{"compound": "Pd2InAs", "space_group": "Pmn21, #31", "method": "r2SCAN", "density [g/cm3]": 9.361, "⟨dNN⟩ [Å]": 2.591, "a-axis length [Å]": 3.603, "cell parameter along the b axis [Å]": 6.262, "unit-cell edge length c [Å]": 6.330, "average As-site bond length (6 nearest neighbors) [Å]": 2.583}
{"compound": "Sc3Al2N5", "space_group": "I4/mmm, #139", "method": "PBE", "density [g/cm3]": 4.114, "⟨dNN⟩ [Å]": 2.122, "a-axis length [Å]": 3.100, "unit-cell edge length c [Å]": 21.75, "average Al-site bond length (6 nearest neighbors) [Å]": 2.169}
{"compound": "SrAl2SnO6", "space_group": "P4/mmm", "method": "r2SCAN", "density [g/cm3]": 5.791, "⟨dNN⟩ [Å]": 1.987, "a-axis length [Å]": 3.736, "unit-cell edge length c [Å]": 7.322, "average Sn-site bond length (12 nearest neighbors) [Å]": 2.532}
{"compound": "ZnBeSeTe", "space_group": "P3m1, #156", "method": "PBE", "density [g/cm3]": 5.044, "⟨dNN⟩ [Å]": 2.358, "a-axis length [Å]": 4.019, "unit-cell edge length c [Å]": 6.611, "average Be-site bond length (4 nearest neighbors) [Å]": 2.410}